Relaxed structures from a DFT study of HCOOH adsorbed on Ir(111) precovered with 2.9 PF3 per nm²

They can include metastable forms and reference structures, such as a clean host or a free molecule. Learned potentials proposed many of the starting structures, and made any amorphous part.

A slab (CF9H2Ir96O2P3), relaxed in rev-vdW-DF2 with the first 64 atoms held:
113
Lattice="10.9144 0 0 -5.4572 9.4522 0 0 0 27.5" pbc="T T F"
Ir 1.364 0.788 6
Ir 4.093 0.788 6
Ir 6.822 0.788 6
Ir 9.55 0.788 6
Ir 0 3.151 6
Ir 2.729 3.151 6
Ir 5.457 3.151 6
Ir 8.186 3.151 6
Ir -1.364 5.514 6
Ir 1.364 5.514 6
Ir 4.093 5.514 6
Ir 6.822 5.514 6
Ir -2.729 7.877 6
Ir 0 7.877 6
Ir 2.729 7.877 6
Ir 5.457 7.877 6
Ir 0 0 8.228
Ir 2.729 0 8.228
Ir 5.457 0 8.228
Ir 8.186 0 8.228
Ir -1.364 2.363 8.228
Ir 1.364 2.363 8.228
Ir 4.093 2.363 8.228
Ir 6.822 2.363 8.228
Ir -2.729 4.726 8.228
Ir 0 4.726 8.228
Ir 2.729 4.726 8.228
Ir 5.457 4.726 8.228
Ir -4.093 7.089 8.228
Ir -1.364 7.089 8.228
Ir 1.364 7.089 8.228
Ir 4.093 7.089 8.228
Ir 0 1.575 10.456
Ir 2.729 1.575 10.456
Ir 5.457 1.575 10.456
Ir 8.186 1.575 10.456
Ir -1.364 3.938 10.456
Ir 1.364 3.938 10.456
Ir 4.093 3.938 10.456
Ir 6.822 3.938 10.456
Ir -2.729 6.301 10.456
Ir 0 6.301 10.456
Ir 2.729 6.301 10.456
Ir 5.457 6.301 10.456
Ir -4.093 8.665 10.456
Ir -1.364 8.665 10.456
Ir 1.364 8.665 10.456
Ir 4.093 8.665 10.456
Ir 1.364 0.788 12.684
Ir 4.093 0.788 12.684
Ir 6.822 0.788 12.684
Ir 9.55 0.788 12.684
Ir 0 3.151 12.684
Ir 2.729 3.151 12.684
Ir 5.457 3.151 12.684
Ir 8.186 3.151 12.684
Ir -1.364 5.514 12.684
Ir 1.364 5.514 12.684
Ir 4.093 5.514 12.684
Ir 6.822 5.514 12.684
Ir -2.729 7.877 12.684
Ir 0 7.877 12.684
Ir 2.729 7.877 12.684
Ir 5.457 7.877 12.684
Ir -1.359 2.363 14.907
Ir 1.373 2.353 14.892
Ir 4.1 2.371 14.908
Ir 6.822 2.352 14.886
Ir -2.715 4.721 14.923
Ir -0.003 4.724 14.915
Ir 2.749 4.725 14.901
Ir 5.447 4.721 14.908
Ir -4.091 7.083 14.887
Ir -1.358 7.102 14.909
Ir 1.371 7.087 14.887
Ir 4.101 7.097 14.911
Ir -2.712 9.448 14.911
Ir -0.007 9.447 14.914
Ir 2.742 9.443 14.904
Ir 5.453 9.44 14.906
Ir 0.026 1.572 17.058
Ir 2.716 1.578 17.066
Ir 5.489 1.574 17.063
Ir 8.178 1.578 17.061
Ir 1.372 3.926 17.056
Ir 6.835 3.922 17.072
Ir -2.736 6.301 17.07
Ir 0.031 6.292 17.065
Ir 2.718 6.301 17.066
Ir 5.486 6.299 17.063
Ir -4.076 8.65 17.066
Ir 1.384 8.65 17.065
Ir -1.353 3.932 17.16
Ir 4.102 3.93 17.301
Ir -1.348 8.655 17.299
Ir 4.107 8.66 17.304
H 7.638 4.794 19.14
O -1.091 3.801 19.317
P -1.308 8.667 19.45
P 4.077 3.943 19.451
P 4.098 8.702 19.454
O 7.868 4.654 20.126
F 3.083 0.053 20.247
F 9.241 0.601 20.208
F 4.784 2.778 20.243
F 2.704 3.917 20.219
C -1.863 4.121 20.233
F 4.731 5.148 20.227
F -1.477 7.311 20.24
F 3.092 7.786 20.246
F 5.404 8.323 20.245
F -0.024 9.18 20.203
H -1.551 3.954 21.276

A slab (CF9H2Ir96O2P3), relaxed in rev-vdW-DF2 with the first 64 atoms held:
113
Lattice="10.9144 0 0 -5.4572 9.4522 0 0 0 27.5" pbc="T T F"
Ir 1.364 0.788 6
Ir 4.093 0.788 6
Ir 6.822 0.788 6
Ir 9.55 0.788 6
Ir 0 3.151 6
Ir 2.729 3.151 6
Ir 5.457 3.151 6
Ir 8.186 3.151 6
Ir -1.364 5.514 6
Ir 1.364 5.514 6
Ir 4.093 5.514 6
Ir 6.822 5.514 6
Ir -2.729 7.877 6
Ir 0 7.877 6
Ir 2.729 7.877 6
Ir 5.457 7.877 6
Ir 0 0 8.228
Ir 2.729 0 8.228
Ir 5.457 0 8.228
Ir 8.186 0 8.228
Ir -1.364 2.363 8.228
Ir 1.364 2.363 8.228
Ir 4.093 2.363 8.228
Ir 6.822 2.363 8.228
Ir -2.729 4.726 8.228
Ir 0 4.726 8.228
Ir 2.729 4.726 8.228
Ir 5.457 4.726 8.228
Ir -4.093 7.089 8.228
Ir -1.364 7.089 8.228
Ir 1.364 7.089 8.228
Ir 4.093 7.089 8.228
Ir 0 1.575 10.456
Ir 2.729 1.575 10.456
Ir 5.457 1.575 10.456
Ir 8.186 1.575 10.456
Ir -1.364 3.938 10.456
Ir 1.364 3.938 10.456
Ir 4.093 3.938 10.456
Ir 6.822 3.938 10.456
Ir -2.729 6.301 10.456
Ir 0 6.301 10.456
Ir 2.729 6.301 10.456
Ir 5.457 6.301 10.456
Ir -4.093 8.665 10.456
Ir -1.364 8.665 10.456
Ir 1.364 8.665 10.456
Ir 4.093 8.665 10.456
Ir 1.364 0.788 12.684
Ir 4.093 0.788 12.684
Ir 6.822 0.788 12.684
Ir 9.55 0.788 12.684
Ir 0 3.151 12.684
Ir 2.729 3.151 12.684
Ir 5.457 3.151 12.684
Ir 8.186 3.151 12.684
Ir -1.364 5.514 12.684
Ir 1.364 5.514 12.684
Ir 4.093 5.514 12.684
Ir 6.822 5.514 12.684
Ir -2.729 7.877 12.684
Ir 0 7.877 12.684
Ir 2.729 7.877 12.684
Ir 5.457 7.877 12.684
Ir -1.359 2.363 14.907
Ir 1.373 2.354 14.892
Ir 4.1 2.371 14.908
Ir 6.822 2.352 14.886
Ir -2.715 4.721 14.923
Ir -0.003 4.724 14.915
Ir 2.749 4.725 14.901
Ir 5.447 4.721 14.908
Ir -4.091 7.084 14.887
Ir -1.358 7.102 14.909
Ir 1.372 7.087 14.887
Ir 4.101 7.097 14.911
Ir -2.711 9.448 14.911
Ir -0.006 9.448 14.914
Ir 2.742 9.443 14.903
Ir 5.453 9.44 14.906
Ir 0.026 1.572 17.058
Ir 2.717 1.578 17.066
Ir 5.489 1.574 17.063
Ir 8.178 1.578 17.061
Ir 1.372 3.927 17.056
Ir 6.835 3.922 17.072
Ir -2.735 6.301 17.07
Ir 0.031 6.292 17.065
Ir 2.718 6.301 17.066
Ir 5.486 6.299 17.063
Ir -4.076 8.651 17.066
Ir 1.384 8.651 17.064
Ir -1.352 3.932 17.16
Ir 4.102 3.931 17.301
Ir -1.348 8.655 17.299
Ir 4.107 8.66 17.304
H 7.634 4.792 19.14
O -1.092 3.805 19.318
P -1.306 8.667 19.449
P 4.081 3.942 19.451
P 4.094 8.705 19.454
O 7.865 4.655 20.125
F 3.089 0.058 20.247
F 9.229 0.603 20.205
F 4.795 2.782 20.241
F 2.709 3.909 20.222
C -1.864 4.126 20.234
F 4.73 5.151 20.226
F -1.48 7.312 20.24
F 3.092 7.784 20.245
F 5.402 8.334 20.247
F -0.019 9.174 20.202
H -1.552 3.963 21.277

A slab (CF9H2Ir96O2P3), relaxed in rev-vdW-DF2 with the first 64 atoms held:
113
Lattice="10.9144 0 0 -5.4572 9.4522 0 0 0 27.5" pbc="T T F"
Ir 1.364 0.788 6
Ir 4.093 0.788 6
Ir 6.822 0.788 6
Ir 9.55 0.788 6
Ir 0 3.151 6
Ir 2.729 3.151 6
Ir 5.457 3.151 6
Ir 8.186 3.151 6
Ir -1.364 5.514 6
Ir 1.364 5.514 6
Ir 4.093 5.514 6
Ir 6.822 5.514 6
Ir -2.729 7.877 6
Ir 0 7.877 6
Ir 2.729 7.877 6
Ir 5.457 7.877 6
Ir 0 0 8.228
Ir 2.729 0 8.228
Ir 5.457 0 8.228
Ir 8.186 0 8.228
Ir -1.364 2.363 8.228
Ir 1.364 2.363 8.228
Ir 4.093 2.363 8.228
Ir 6.822 2.363 8.228
Ir -2.729 4.726 8.228
Ir 0 4.726 8.228
Ir 2.729 4.726 8.228
Ir 5.457 4.726 8.228
Ir -4.093 7.089 8.228
Ir -1.364 7.089 8.228
Ir 1.364 7.089 8.228
Ir 4.093 7.089 8.228
Ir 0 1.575 10.456
Ir 2.729 1.575 10.456
Ir 5.457 1.575 10.456
Ir 8.186 1.575 10.456
Ir -1.364 3.938 10.456
Ir 1.364 3.938 10.456
Ir 4.093 3.938 10.456
Ir 6.822 3.938 10.456
Ir -2.729 6.301 10.456
Ir 0 6.301 10.456
Ir 2.729 6.301 10.456
Ir 5.457 6.301 10.456
Ir -4.093 8.665 10.456
Ir -1.364 8.665 10.456
Ir 1.364 8.665 10.456
Ir 4.093 8.665 10.456
Ir 1.364 0.788 12.684
Ir 4.093 0.788 12.684
Ir 6.822 0.788 12.684
Ir 9.55 0.788 12.684
Ir 0 3.151 12.684
Ir 2.729 3.151 12.684
Ir 5.457 3.151 12.684
Ir 8.186 3.151 12.684
Ir -1.364 5.514 12.684
Ir 1.364 5.514 12.684
Ir 4.093 5.514 12.684
Ir 6.822 5.514 12.684
Ir -2.729 7.877 12.684
Ir 0 7.877 12.684
Ir 2.729 7.877 12.684
Ir 5.457 7.877 12.684
Ir 6.83 2.347 14.885
Ir -1.349 2.367 14.911
Ir 1.367 2.372 14.918
Ir 4.09 2.354 14.883
Ir -2.707 4.725 14.916
Ir 0.007 4.715 14.944
Ir 2.724 4.723 14.901
Ir 5.453 4.732 14.89
Ir -4.086 7.094 14.882
Ir -1.354 7.096 14.914
Ir 1.368 7.082 14.882
Ir 4.095 7.1 14.912
Ir -2.718 9.448 14.912
Ir -0.006 9.44 14.912
Ir 2.741 9.441 14.905
Ir 5.455 9.448 14.912
Ir 0.012 1.561 17.066
Ir 2.751 1.569 17.067
Ir 5.471 1.591 17.068
Ir 8.173 1.575 17.057
Ir 4.136 3.93 17.055
Ir 6.809 3.924 17.062
Ir -2.743 6.307 17.067
Ir 0.028 6.309 17.069
Ir 2.732 6.301 17.067
Ir 5.478 6.278 17.07
Ir -4.077 8.649 17.064
Ir 1.383 8.651 17.068
Ir -1.386 3.935 17.16
Ir 1.401 3.928 17.302
Ir -1.344 8.657 17.306
Ir 4.107 8.657 17.304
H 7.397 4.85 19.131
O -1.34 3.801 19.334
P 1.641 3.923 19.446
P -1.31 8.678 19.455
P 4.102 8.68 19.454
F 3.09 3.997 20.063
O 7.629 4.709 20.116
F 3.145 0.146 20.245
F 9.03 0.501 20.221
C -2.12 4.143 20.235
F -1.579 7.341 20.25
F 3.269 7.601 20.24
F 5.458 8.515 20.236
F 0.007 9.102 20.207
F 1.129 2.7 20.294
F 1.007 5.08 20.311
H -1.83 3.965 21.283

A slab (CF9H2Ir96O2P3), relaxed in rev-vdW-DF2 with the first 64 atoms held:
113
Lattice="10.9144 0 0 -5.4572 9.4522 0 0 0 27.5" pbc="T T F"
Ir 1.364 0.788 6
Ir 4.093 0.788 6
Ir 6.822 0.788 6
Ir 9.55 0.788 6
Ir 0 3.151 6
Ir 2.729 3.151 6
Ir 5.457 3.151 6
Ir 8.186 3.151 6
Ir -1.364 5.514 6
Ir 1.364 5.514 6
Ir 4.093 5.514 6
Ir 6.822 5.514 6
Ir -2.729 7.877 6
Ir 0 7.877 6
Ir 2.729 7.877 6
Ir 5.457 7.877 6
Ir 0 0 8.228
Ir 2.729 0 8.228
Ir 5.457 0 8.228
Ir 8.186 0 8.228
Ir -1.364 2.363 8.228
Ir 1.364 2.363 8.228
Ir 4.093 2.363 8.228
Ir 6.822 2.363 8.228
Ir -2.729 4.726 8.228
Ir 0 4.726 8.228
Ir 2.729 4.726 8.228
Ir 5.457 4.726 8.228
Ir -4.093 7.089 8.228
Ir -1.364 7.089 8.228
Ir 1.364 7.089 8.228
Ir 4.093 7.089 8.228
Ir 0 1.575 10.456
Ir 2.729 1.575 10.456
Ir 5.457 1.575 10.456
Ir 8.186 1.575 10.456
Ir -1.364 3.938 10.456
Ir 1.364 3.938 10.456
Ir 4.093 3.938 10.456
Ir 6.822 3.938 10.456
Ir -2.729 6.301 10.456
Ir 0 6.301 10.456
Ir 2.729 6.301 10.456
Ir 5.457 6.301 10.456
Ir -4.093 8.665 10.456
Ir -1.364 8.665 10.456
Ir 1.364 8.665 10.456
Ir 4.093 8.665 10.456
Ir 1.364 0.788 12.684
Ir 4.093 0.788 12.684
Ir 6.822 0.788 12.684
Ir 9.55 0.788 12.684
Ir 0 3.151 12.684
Ir 2.729 3.151 12.684
Ir 5.457 3.151 12.684
Ir 8.186 3.151 12.684
Ir -1.364 5.514 12.684
Ir 1.364 5.514 12.684
Ir 4.093 5.514 12.684
Ir 6.822 5.514 12.684
Ir -2.729 7.877 12.684
Ir 0 7.877 12.684
Ir 2.729 7.877 12.684
Ir 5.457 7.877 12.684
Ir 0.005 0.005 14.903
Ir -1.344 2.368 14.942
Ir 1.355 2.353 14.919
Ir 4.088 2.357 14.893
Ir 6.833 2.352 14.886
Ir -2.712 4.719 14.916
Ir 0.003 4.72 14.913
Ir 2.729 4.734 14.905
Ir 5.455 4.727 14.881
Ir -4.092 7.094 14.89
Ir -1.353 7.1 14.908
Ir 1.374 7.083 14.901
Ir 4.085 7.081 14.911
Ir -2.716 9.448 14.906
Ir -0.005 9.44 14.908
Ir 2.738 9.447 14.888
Ir 2.758 1.593 17.067
Ir 5.478 1.59 17.065
Ir 8.165 1.563 17.067
Ir 1.389 3.936 17.064
Ir 4.12 3.918 17.064
Ir 6.802 3.928 17.075
Ir -2.737 6.306 17.054
Ir 0.012 6.298 17.059
Ir 5.485 6.289 17.067
Ir -4.084 8.629 17.058
Ir 1.396 8.677 17.065
Ir 4.097 8.662 17.062
Ir -1.373 3.96 17.158
Ir 0.02 1.553 17.299
Ir 2.745 6.296 17.308
Ir -1.349 8.664 17.304
H 7.419 4.759 19.142
O -1.176 4.082 19.328
P 0.084 1.324 19.442
P 2.752 6.268 19.459
P -1.265 8.712 19.452
O 7.701 4.742 20.125
F -4.83 9.433 20.069
F 3.548 0.461 20.238
C -1.967 4.388 20.234
F 3.693 5.264 20.219
F 1.421 5.938 20.237
F 3.144 7.571 20.25
F 0.133 8.719 20.179
F 9.662 1.39 20.279
F 0.94 2.315 20.315
F -1.919 7.54 20.284
H -1.61 4.372 21.276

A slab (CF9H2Ir96O2P3), relaxed in rev-vdW-DF2 with the first 64 atoms held:
113
Lattice="10.9144 0 0 -5.4572 9.4522 0 0 0 27.5" pbc="T T F"
Ir 1.364 0.788 6
Ir 4.093 0.788 6
Ir 6.822 0.788 6
Ir 9.55 0.788 6
Ir 0 3.151 6
Ir 2.729 3.151 6
Ir 5.457 3.151 6
Ir 8.186 3.151 6
Ir -1.364 5.514 6
Ir 1.364 5.514 6
Ir 4.093 5.514 6
Ir 6.822 5.514 6
Ir -2.729 7.877 6
Ir 0 7.877 6
Ir 2.729 7.877 6
Ir 5.457 7.877 6
Ir 0 0 8.228
Ir 2.729 0 8.228
Ir 5.457 0 8.228
Ir 8.186 0 8.228
Ir -1.364 2.363 8.228
Ir 1.364 2.363 8.228
Ir 4.093 2.363 8.228
Ir 6.822 2.363 8.228
Ir -2.729 4.726 8.228
Ir 0 4.726 8.228
Ir 2.729 4.726 8.228
Ir 5.457 4.726 8.228
Ir -4.093 7.089 8.228
Ir -1.364 7.089 8.228
Ir 1.364 7.089 8.228
Ir 4.093 7.089 8.228
Ir 0 1.575 10.456
Ir 2.729 1.575 10.456
Ir 5.457 1.575 10.456
Ir 8.186 1.575 10.456
Ir -1.364 3.938 10.456
Ir 1.364 3.938 10.456
Ir 4.093 3.938 10.456
Ir 6.822 3.938 10.456
Ir -2.729 6.301 10.456
Ir 0 6.301 10.456
Ir 2.729 6.301 10.456
Ir 5.457 6.301 10.456
Ir -4.093 8.665 10.456
Ir -1.364 8.665 10.456
Ir 1.364 8.665 10.456
Ir 4.093 8.665 10.456
Ir 1.364 0.788 12.684
Ir 4.093 0.788 12.684
Ir 6.822 0.788 12.684
Ir 9.55 0.788 12.684
Ir 0 3.151 12.684
Ir 2.729 3.151 12.684
Ir 5.457 3.151 12.684
Ir 8.186 3.151 12.684
Ir -1.364 5.514 12.684
Ir 1.364 5.514 12.684
Ir 4.093 5.514 12.684
Ir 6.822 5.514 12.684
Ir -2.729 7.877 12.684
Ir 0 7.877 12.684
Ir 2.729 7.877 12.684
Ir 5.457 7.877 12.684
Ir 2.73 0.01 14.895
Ir 5.465 0.01 14.907
Ir 6.819 2.347 14.905
Ir -1.356 2.362 14.912
Ir 1.37 2.38 14.925
Ir 4.104 2.353 14.91
Ir -2.715 4.713 14.917
Ir 0.004 4.708 14.938
Ir 2.728 4.72 14.902
Ir 5.454 4.723 14.889
Ir -4.095 7.091 14.882
Ir -1.352 7.085 14.887
Ir 1.373 7.083 14.887
Ir 4.095 7.099 14.908
Ir 2.739 9.446 14.9
Ir 5.451 9.448 14.907
Ir 2.73 1.545 17.076
Ir 0.019 1.559 17.063
Ir 8.201 1.563 17.055
Ir 4.127 3.947 17.058
Ir 6.811 3.94 17.056
Ir -2.73 6.32 17.078
Ir -0.003 6.328 17.065
Ir 2.733 6.306 17.061
Ir 5.481 6.282 17.063
Ir -1.37 8.638 17.061
Ir 1.368 8.633 17.065
Ir -4.063 8.651 17.069
Ir -1.387 3.932 17.156
Ir 5.467 1.56 17.305
Ir 1.394 3.941 17.299
Ir 4.107 8.653 17.309
H 7.637 5.171 19.123
O -1.388 3.669 19.321
P 5.539 1.435 19.45
P 1.601 4.138 19.439
P 4.12 8.64 19.459
F 2.988 4.559 20.053
O 7.79 4.928 20.104
F 5.222 0.073 20.169
F 9.923 0.51 20.242
F 6.9 1.747 20.198
C -2.113 4.117 20.222
F 0.736 5.202 20.223
F 5.099 7.676 20.225
F 2.803 8.27 20.24
F 4.615 2.354 20.33
F 1.325 2.899 20.369
H -1.914 3.818 21.263

A slab (F9Ir96P3), relaxed in rev-vdW-DF2 with the first 64 atoms held:
108
Lattice="10.9144 0 0 -5.4572 9.4522 0 0 0 27.5" pbc="T T F"
Ir 1.364 0.788 6
Ir 4.093 0.788 6
Ir 6.822 0.788 6
Ir 9.55 0.788 6
Ir 0 3.151 6
Ir 2.729 3.151 6
Ir 5.457 3.151 6
Ir 8.186 3.151 6
Ir -1.364 5.514 6
Ir 1.364 5.514 6
Ir 4.093 5.514 6
Ir 6.822 5.514 6
Ir -2.729 7.877 6
Ir 0 7.877 6
Ir 2.729 7.877 6
Ir 5.457 7.877 6
Ir 0 0 8.228
Ir 2.729 0 8.228
Ir 5.457 0 8.228
Ir 8.186 0 8.228
Ir -1.364 2.363 8.228
Ir 1.364 2.363 8.228
Ir 4.093 2.363 8.228
Ir 6.822 2.363 8.228
Ir -2.729 4.726 8.228
Ir 0 4.726 8.228
Ir 2.729 4.726 8.228
Ir 5.457 4.726 8.228
Ir -4.093 7.089 8.228
Ir -1.364 7.089 8.228
Ir 1.364 7.089 8.228
Ir 4.093 7.089 8.228
Ir 0 1.575 10.456
Ir 2.729 1.575 10.456
Ir 5.457 1.575 10.456
Ir 8.186 1.575 10.456
Ir -1.364 3.938 10.456
Ir 1.364 3.938 10.456
Ir 4.093 3.938 10.456
Ir 6.822 3.938 10.456
Ir -2.729 6.301 10.456
Ir 0 6.301 10.456
Ir 2.729 6.301 10.456
Ir 5.457 6.301 10.456
Ir -4.093 8.665 10.456
Ir -1.364 8.665 10.456
Ir 1.364 8.665 10.456
Ir 4.093 8.665 10.456
Ir 1.364 0.788 12.684
Ir 4.093 0.788 12.684
Ir 6.822 0.788 12.684
Ir 9.55 0.788 12.684
Ir 0 3.151 12.684
Ir 2.729 3.151 12.684
Ir 5.457 3.151 12.684
Ir 8.186 3.151 12.684
Ir -1.364 5.514 12.684
Ir 1.364 5.514 12.684
Ir 4.093 5.514 12.684
Ir 6.822 5.514 12.684
Ir -2.729 7.877 12.684
Ir 0 7.877 12.684
Ir 2.729 7.877 12.684
Ir 5.457 7.877 12.684
Ir 1.375 2.352 14.897
Ir 4.099 2.371 14.911
Ir 6.818 2.352 14.895
Ir 9.554 2.352 14.887
Ir -2.727 4.729 14.895
Ir 0.007 4.73 14.899
Ir 2.748 4.724 14.909
Ir 5.446 4.721 14.911
Ir -4.092 7.087 14.891
Ir -1.358 7.105 14.91
Ir 1.372 7.089 14.892
Ir 4.099 7.095 14.911
Ir -2.714 9.448 14.914
Ir -0.007 9.446 14.916
Ir 2.739 9.441 14.909
Ir 5.452 9.44 14.913
Ir 0.01 1.59 17.069
Ir 2.714 1.578 17.067
Ir 5.49 1.569 17.067
Ir 8.193 1.591 17.069
Ir -1.353 3.93 17.07
Ir 1.351 3.928 17.07
Ir 6.86 3.928 17.074
Ir -2.728 6.277 17.067
Ir 0.02 6.273 17.074
Ir 2.717 6.299 17.07
Ir 5.491 6.296 17.065
Ir 1.382 8.65 17.066
Ir -4.077 8.65 17.07
Ir 4.106 3.93 17.295
Ir -1.351 8.653 17.295
Ir 4.108 8.658 17.305
P 4.134 3.938 19.451
P -1.356 8.64 19.452
P 4.099 8.676 19.46
F 3.14 0.163 20.224
F 9.153 0.538 20.218
F 4.809 2.742 20.217
F 2.777 3.969 20.241
F 4.858 5.112 20.206
F -1.728 7.317 20.212
F 3.16 7.678 20.231
F 5.432 8.372 20.235
F -0.029 8.975 20.224
